DFT results

According to r²SCAN, Ru2Si in P-62m (same cell size and shape as Co2Si) has a near-Fermi-level density of states (DOS, window half-width ≈ 0.2 eV) of 0.502 states/eV per atom.

According to HSE06, PbIn4P4Se in R3m has a cell volume per atom of 28 Å^3/atom.

According to PET-OMat-S (machine-learned potential), La3FeSb in P4mm has a C44 of 5.03 GPa, a Poisson's ratio from the Hill-averaged bulk and shear moduli of 0.374, a longitudinal sound speed in the polycrystalline material of 2.978 km/s, an aggregate shear-wave velocity V_S of 1.335 km/s and a Debye temperature (elastic) of 145.8 K.

At the vdW-DF-cx level, WMo8 in I4/mmm (+3.6% biaxial strain parallel to (100), zero out-of-plane strain) shows a near-Fermi-level density of states (DOS, window half-width ≈ 0.2 eV) of 0.653 states/eV per atom.

According to BEEF-vdW, NaAg3Sr2S4 in Cm has a hole effective mass (harmonic mean over directions) of 0.535 m0.

According to LDA, Ir2In2B in C2/m has a near-Fermi-level density of states (DOS, window half-width ≈ 0.4 eV) of 0.326 states/eV per atom.

According to PBEsol, ScGaAl2N4 in Cm (-3% [001] uniaxial strain) has a calculated smallest valence-to-conduction band gap at the same k-point of 3.384 eV.

According to PBE0, LuZn2SbSO5 in P1 has a calculated electronic band gap of 3.5 eV.

At the r²SCAN level, germanium diselenide in I-42d (biaxially strained by -3% in the (110) plane) shows a cell volume per atom of 27 Å^3/atom.

At the AM05 level, TiNbSb in I4mm shows an in-plane ρ_0 × λ (⊥ c) of 16.89 10⁻¹⁶ Ω m² and a ρλ along the c-axis of 12.44 10⁻¹⁶ Ω m².

According to HSE06, hafnium germanate in Cmmm has a calculated electronic band gap of 3.4 eV.

At the BLYP level, YPt2Al3 in P6/mmm shows a near-Fermi-level density of states (DOS, window half-width ≈ 0.2 eV) of 0.426 states/eV per atom.